First-principles data

MgLaFe2Sb2 (P-3m1)
functional: PBEsol+SOC
DOS near E$_{F}$ (about ±0.2 eV): 1.164 states/eV per atom
maximum site-projected spin moment: 1.805 μB
largest orbital moment magnitude on any atom: 0.140 μB